Calculated properties

We ran transition-state theory on optB88-vdW//r2SCAN+rVV10 on the reaction Ru(tmm)(CO)3 → Ru(tmm)(CO)2* + CO (Ru(tmm)(CO)3 = tricarbonyl(trimethylenemethane)ruthenium) at a full inhibitor layer of butanethiol (bound by BuSH + OH* → C4H9S* + H2O; 3.1 per nm²), less one molecule per cell, on amorphous Ta2O5 with 4.7 OH per nm² (1.27 nm² cell, gas at 10 Pa) (remark: not checked against measurements; an unconfirmed saddle; one patch of a glass that a learned potential made; the slab has a lower form; with estimated vibrations) and found that its log10 of the net rate per site in s⁻¹, ignoring competing reactions (150 °C) is -13.2, its log10 of the net rate per site in s⁻¹, ignoring competing reactions (250 °C) is -10.5 and its log10 of the net rate per site in s⁻¹, ignoring competing reactions (350 °C) is -8.9.

When adsorbed Ir cluster of size n = 2 on Rh(111) (best structure from the search, no reaction with the substrate) is calculated with PBEsol (remark: the same calculation in r2SCAN+rVV10 missed its lab check), the binding energy per atom against isolated adatoms (positive if bound) is 0.54 eV, the energy to detach one atom as an isolated adatom is 1.08 eV, the energy per atom relative to the bulk metal is 1.98 eV and the binding energy per atom against free atoms (positive if bound) is 6.40 eV.

When hydrolytic cleavage of the germanium–silicon bond of the SiGe model compound Ge(SiH3)(OH)2-SiH3 facilitated by aqueous NH3 (3 additional explicit water molecules, 1 M etchant, associative mechanism) is calculated with ωB97M-V/SMD//B3LYP-D4 (remark: this method missed its lab check; ωB97M-V's barriers for Ge and SiGe are far above those from measured etch rates), the Gibbs energy barrier at 25 °C (largest rise from the reactants or any minimum reached first) is 111.4 kJ/mol, the log10 of the Eyring rate per bond in s⁻¹ (25 °C, 1 mol/L of etchant) is -6.7 and the log10 of the second-order Eyring rate constant per bond in L mol⁻¹ s⁻¹ (25 °C, dilute limit) is -6.7.

We ran ωB97M-V//ωB97X-D3(BJ) on the dissociative attachment process e + IrOI2 → O⁻ + IrI2 in the gas phase (remark: not checked against measurements; unsure, as CCSD(T) disagrees) and found that its thermochemical threshold energy at 0 K is 2.66 eV.

When a C atom (bonded to H, C and S, and to O of the surface) of intact adsorbed thiophene on Ru(0001) with one hcp-bound O atom per four top-layer Ru atoms (2×2 periodicity) (surface coverage 0.99 nm⁻²) is calculated with PBEsol ΔSCF on r2SCAN+rVV10 geometries (remark: its lab check passed, but had no case like this; partly dissociated, with a bond stretched by over 18%; a bond of the surface opens), the core-level C 1s binding energy (from the Fermi level, calibrated to one measured line) is 285.70 eV.

We ran HSE06 on r2SCAN geometries on an H atom (of a hydroxyl; nearest O at 0.967 and 2.44 Å; its O has Zn at 1.96 Å (which has 4 O), Zn at 1.97 Å (4 O)) at interstitial H (charge -1; as a hydroxyl; nearest metals Zn at 2.4 Å, Zn at 2.4 Å, Zn at 2.6 Å, Zn at 2.8 Å and Zn at 2.9 Å) in amorphous oxide of In and Zn in the atomic ratio 1:5 (remark: such values missed their lab check, which had only other elements; a learned potential made the glass; it may ionize in a larger cell; metals trap two of the electrons, and in HSE06 such forms are almost never as stable as charge +1; includes a lasting rearrangement of the glass) and found that its quadrupole coupling C_Q of ²H is 0.302 MHz and its field-gradient asymmetry η is 0.02.

We ran B3LYP-D4/C-PCM on the transition state in the aqueous cleavage of the Hf-O bond of Hf(OH)3-OTi(OH)3 (a cluster model of doped or mixed HfO2) by OH⁻ (3 further explicit waters, etchant at 1 mol/L, hydrolysis; at this point: Hf-O breaks) and found that its Hf-O distance (bond to the leaving group) is 3.465 Å and its magnitude of the imaginary frequency is 74 cm-1.

When the reaction Mo(PhEt)2 → Mo(PhEt)* + PhEt (Mo(PhEt)2 = bis(ethylbenzene)molybdenum) at a full inhibitor layer of butanal (bound by butanal → C4H8O*; 0.9 per nm²) on amorphous Si3N4 surface with 4.3 NH2 nm⁻² and 4.3 NH nm⁻² (1.16 nm² periodic slab model) is calculated with rev-vdW-DF2//r2SCAN+rVV10 (remark: not checked against measurements; from a constrained structure, not a true saddle; its edge-sharing tetrahedra may be unusually reactive; one patch of a glass that a learned potential made; the slab has a lower form), the transition-state energy (relative to the separated reactants) is 0.52 eV and the shift of the transition-state energy by the inhibitor (inhibited less uninhibited surface, each at its best site) is -0.36 eV.

When the reaction O-H* + TiI4 → O-TiI3* + HI on methylated amorphous SiO2 with 2.8 Si-CH3/nm² and 1.4 OH/nm² (model of SiOCH) (1.45 nm² periodic slab model) is calculated with optB88-vdW//r2SCAN+rVV10 (remark: r2SCAN+rVV10 missed its lab check on barriers; one patch of a glass that a learned potential made; the slab may have a lower form), the activation barrier (from the adsorbed state) is 0.52 eV and the transition-state energy (relative to the separated reactants) is -0.27 eV.

We ran PBEsol on rescaled r2SCAN geometries on the V_Al–O complex in tetragonal NbAl3 [I4/mmm, tetragonal] (lowest in energy of the symmetry-distinct Al sites, O coordination: 4 Al + 1 Nb) (remark: not checked against measurements; includes the vacancy's move to another kind of site) and found that its binding energy of interstitial O to the vacancy (positive if they attract, without zero-point energy) is 0.58 eV and its binding energy of interstitial O to the vacancy (positive if they attract, with zero-point energy from r2SCAN) is 0.56 eV.

When the gas-phase dissociative electron attachment e⁻ + WCl5(OiPr) → WCl5⁻ + OiPr is calculated with ωB97M-V//ωB97X-D3(BJ) (remark: not checked against measurements; far from the other functionals), the thermochemical threshold energy at 0 K is -0.84 eV.

When the ligand transfer F* + Hacac → acac* + HF, which hands acac to a top La atom (originally bonded to 9 F) on LaF3 (0001) (in-plane supercell area: 1.33 nm2) is calculated with r2SCAN+rVV10, the zero-point correction to the adsorption energy before reaction is 0.06 eV.

When the first transition state in the aqueous cleavage of the Si-N bond of Si(CH2SiH3)(OH)2-NHSiH3 (a cluster model of SiCN) by acid hydrolysis with H3O⁺ (3 further explicit waters, etchant at 1 mol/L, associative path; at this point: Si-O forms) is calculated with B3LYP-D4/C-PCM, the Si-N distance (bond to the leaving group) is 1.892 Å, the magnitude of the imaginary frequency is 91 cm-1, the Si-O distance (forming bond) is 2.358 Å and the angle between the forming bond and the bond to the leaving group is 173 degrees.

When one K atom on free-standing pristine monolayer 1T-HfSe2 is calculated with rev-vdW-DF2 on r2SCAN+rVV10 geometries (remark: the same calculation in r2SCAN+rVV10 missed its lab check), the binding energy (at its deepest site, against the free atom, positive if bound) is 2.50 eV.

We ran CCSD(T)//PBE0-D3(BJ) on the gas-phase reaction WCl5(OH) → WCl5 + OH (remark: not checked against measurements; spin-orbit coupling is treated only roughly) and found that its bond dissociation enthalpy at 298 K is 276.9 kJ/mol.

We ran CCSD(T)//PBE0-D3(BJ) on the gas-phase reaction AlH2F → AlH2 + F (remark: not checked against measurements) and found that its bond dissociation enthalpy at 298 K is 663.0 kJ/mol.